Mn on Al's site at the As core of the perfect 60° dislocation in aluminium arsenide (#216) (Burgers vector 1/2⟨110⟩, line along ⟨110⟩, glide plane (111), core structure: glide set, with a 5/7 ring and a single period, one defect per 16.1 Å of line) was studied in HSE06 on r²SCAN geometries (remark: the same calculation in r2SCAN missed its lab check in Si; includes the potential of a charged line, which depends on the cell), where its Eb to the dislocation (Eb > 0 attractive), EF at midgap, q_core = +1, q_bulk = -1 equals 0.51 eV, its defect–dislocation interaction energy at defect charge q = +1, with attraction counted as positive equals 2.22 eV and its defect–dislocation interaction energy at defect charge q = -1, with attraction counted as positive equals 0.48 eV. Ge_In substitutional defect at a 90° Shockley partial with In core in indium monophosphide (#216) (Burgers vector 1/6⟨112⟩, line along ⟨110⟩, glide plane (111), core structure: glide set, with the double-period reconstruction, one defect per 16.7 Å of line) was studied in r2SCAN meta-GGA (remark: this method missed its lab check in Si; includes the potential of a charged line, which depends on the cell), where its dislocation binding energy for a Fermi level 0.54 eV above the valence band maximum, positive if attractive equals 0.91 eV and its dislocation binding energy for a Fermi level 1.03 eV above the valence band maximum, positive if attractive equals 0.91 eV. Within HSE06 on r²SCAN geometries, a missing zinc atom in the zinc-terminated core of the 30° Shockley partial in zinc monoselenide (#216) (Burgers vector 1/6⟨112⟩, line along ⟨110⟩, glide plane (111), core structure: glide set, unreconstructed, one defect per 16.0 Å of line) (remark: the same calculation in r2SCAN missed its lab check in Si; includes the potential of a charged line, which depends on the cell) is found to have a dislocation binding energy for a Fermi level 0.62 eV above the valence band maximum, positive if attractive of 1.82 eV and a dislocation binding energy for a Fermi level 2 eV above the valence band maximum, positive if attractive of 1.82 eV. Within r2SCAN meta-GGA, Be substituting for Ga at the As-core vacancy-type Frank partial dislocation in gallium monoarsenide (#216) (b = 1/3⟨111⟩, line direction ⟨110⟩, stacking fault on (111), lowest-energy core structure found, one defect per 16.0 Å of dislocation line) (remark: this method missed its lab check in Si; includes the potential of a charged line, which depends on the cell) is found to have a defect–dislocation interaction energy at defect charge q = -1, with attraction counted as positive of 0.04 eV. Within HSE06 on r²SCAN geometries, Zn on Ga's site at the Ga core of the 30° Shockley partial in GaP (F-43m) (Burgers vector 1/6⟨112⟩, line along ⟨110⟩, glide plane (111), core structure: glide set, with its core atoms paired along the line, one defect per 15.4 Å of line) (remark: the same calculation in r2SCAN missed its lab check in Si; includes the potential of a charged line, which depends on the cell) is found to have a defect–dislocation interaction energy at defect charge q = -1, with attraction counted as positive of 0.00 eV. Within HSE06 on r²SCAN geometries, F interstitial at the C-core 90° basal Shockley partial dislocation in carborundum (#186) (4H polytype, Burgers vector 1/3⟨1-100⟩, line along ⟨11-20⟩, glide plane (0001), core structure: glide set, with the double-period reconstruction, one defect per 12.3 Å of line) (remark: the same calculation in r2SCAN missed its lab check in Si) is found to have an Eb to the dislocation (Eb > 0 attractive), EF at midgap, q_core = 0, q_bulk = -1 of 2.05 eV, a defect–dislocation interaction energy at defect charge q = +1, with attraction counted as positive of 2.76 eV and a defect–dislocation interaction energy at defect charge q = -1, with attraction counted as positive of 1.70 eV. Ni on Al's site at the threading screw (c-type) dislocation in AlN (P63mc) (Burgers vector [0001], line along [0001], lowest core structure found, one defect per 10.0 Å of line) was studied in r2SCAN meta-GGA (remark: this method missed its lab check in Si), where its defect–dislocation interaction energy at defect charge q = -1, with attraction counted as positive equals 2.72 eV, its defect–dislocation interaction energy at defect charge q = +1, with attraction counted as positive equals 4.24 eV and its defect–dislocation interaction energy at defect charge q = 0, with attraction counted as positive equals 2.61 eV. Within RPBE on PBEsol geometries, Ta replacing W at a ⟨100⟩ dislocation of edge character in wolfram (#229) (⟨100⟩(011) slip system, dislocation line along ⟨011⟩, one defect every 8.9 Å along the dislocation) (remark: the same calculation in r2SCAN missed its lab check) is found to have a defect–dislocation binding energy, positive for attraction of 0.32 eV.